[RPBE//rev-vdW-DF2] dissociation of SiHN(C(CH3)(NCH3))(CH3)* into Me-amd* and SiH* on Ru(0001), Me-amd: N,N'-dimethylacetamidinate: activation barrier from the adsorbed reactant = 0.08 eV
[r2SCAN+rVV10//rev-vdW-DF2] SiH2N(CH3)2(ads) → SiHN(CH3)2(ads) + H(ads) on the Mo(110) surface (remark: the same calculation in rev-vdW-DF2 missed its lab check): activation barrier from the adsorbed reactant = 0.20 eV